First-principles data

When chalcopyrite copper indium disulfide is calculated with DFT (r2SCAN), the ε_∞ (r2SCAN) is 9.17. When it is measured, the electronic permittivity is 6.3 (chalcopyrite, from refractive index squared).